Calculations on an atomically thin sheet of Bi₃SbS₆ with BLYP (remark: doubtful) yield an ionization potential of 5.27 eV.

With DFT (PBE), we obtain for the orthorhombic GaAl₂PAs₂(100) surface in No. 44 (7.9-Å-thick slab) an ionization potential of 5.32 eV.